First-principles data

[r2SCAN+SOC] LaCu2Ga3 (space group #191), under biaxial strain of +0.8% in the (10-10) plane: DOS near EF (about ±0.2 eV) = 0.280 states/eV per atom, elastic strain energy = 1.190 meV per atom, average in-plane stress (tensile positive) = 1.401 GPa